Computed values

We ran DFT (r2SCAN) on RhO2 [P42/mnm] and found that its volume is 10.4 Å3/atom. When the (111) surface of Aurivillius-phase SrBi2Ta2O9 [Cmc21] is calculated with DFT (r2SCAN), the γ_surf is 0.99 J m⁻². When the (001) Hf2TiNb3O9N3 surface [P21] is calculated with DFT (r2SCAN), the γ_surf is 1.44 J m⁻². When LiTi3Pt2O [Fd-3m] is calculated with DFT (r2SCAN), the volume is 13.3 Å3/atom.